* clean GaN(10-10), band of the N-H stretch of NH bonded to three Ga (one mode per cell) at the reacting site after the step H2O(g) → OH* + H* (at two bonded surface atoms (bare Ga and bare N)), cell area 1.3 nm²: DFT (PBEsol) (remark: the product may have lower forms) harmonic wavenumber 3355 cm-1
* hydroxylated w-ZnO(0001) with a bridging OH density of 5.6 nm⁻², band of the Mo-O stretch of OH bonded to Mo and Zn (mixed with the skeletal bend at Zn bonded to four O; bend of OH bonded to three Zn; one mode per cell) at the reacting site after the step O-H* + MoO2Cl2 → O-MoO2Cl* + HCl, cell area 1.1 nm²: rev-vdW-DF2 (remark: such values missed their lab check in r2SCAN+rVV10; the slab has an unscreened polarization field; the product may have lower forms) harmonic wavenumber 467 cm-1
* ordered Hf₀.₅Zr₀.₅O₂ (Pc, monoclinic), complex formed by substitutional C on the O site and a H interstitial (C_{O}–Hᵢ), polar orthorhombic phase, Hf and Zr in alternate (001) planes, charge +1, at a 3-fold site of O, C1 symmetry, local vibrational mode: the 3rd highest of 4, a bend or wag of H across its bond to C: HSE06 at r2SCAN's lattice (remark: the structure may be metastable in r2SCAN) harmonic wavenumber 895 cm-1
* (101)-oriented alpha-cristobalite SiO₂ with 4.9 Q3 Si-OH surface sites per nm², band of the skeletal bend at CH bonded to two C and Hf (mixed with the bend of CH bonded to two C and Hf; skeletal bend at HfH bonded to five C, N and O; the higher in wavenumber of 2 such; 2 modes per cell) at the reacting site after the step O-Hf(C5H5)(NMe2)2* → O-HfH(C5H5)(NMe2)* + MeN=CH2 (earlier: HfCp(NMe2)3 binds at O-H and loses NMe2 as HNMe2), cell area 1.6 nm²: DFT (PBEsol) (remark: such values missed their lab check in r2SCAN+rVV10; the product may have lower forms) harmonic wavenumber (intensity-weighted mean) 827 cm-1
* silicon (111) surface terminated with one OH group per outermost atom, band of the O-H stretch of OH bonded to Si (9 modes per cell), cell area 1.2 nm²: DFT (PBEsol) (remark: an idealized termination) harmonic wavenumber (intensity-weighted mean) 3664 cm-1
* (101̄0) surface of AlN with one NH₂ group bonded to each outermost aluminum and one hydrogen atom to each outermost nitrogen, band of the bend of NH bonded to three Al (the 3rd highest in wavenumber of 3 such; 2 modes per cell) at the reacting site after the step N-H* + HfCl4 → N-HfCl3* + HCl, cell area 0.9 nm²: HSE06-D3(BJ) (remark: the product may have lower forms) harmonic wavenumber (intensity-weighted mean) 951 cm-1
* β-Si₃N₄(0001) with surface densities of 6.0 nm⁻² for NH₂ and 6.0 nm⁻² for NH, band of the skeletal bend at N bonded to two C and Si (mixed with the skeletal bend at Si bonded to C and three N; one mode per cell) at the reacting site after the step N-H* + SiMe2(NMe2)2 → N-SiMe(NMe2)2* + CH4, cell area 1.5 nm²: DFT (PBEsol) (remark: such values missed their lab check in r2SCAN+rVV10; the product may have lower forms) harmonic wavenumber 330 cm-1
* zircon-type HfSiO₄, complex formed by antisite Si on the Hf sublattice and a H interstitial (Si_{Hf}–Hᵢ), charge -1, C1 symmetry, local vibrational mode: the 3rd highest of 4, mostly of atoms other than the defect's H and Si, in a phonon gap: r2SCAN meta-GGA (remark: its lab check passed, but had no case like this) harmonic wavenumber 831 cm-1, harmonic wavenumber (³⁰Si in place of ²⁸Si at the defect's Si) 831 cm-1, harmonic wavenumber (¹⁸O in place of ¹⁶O at an O 1.72 Å from the defect's Si) 803 cm-1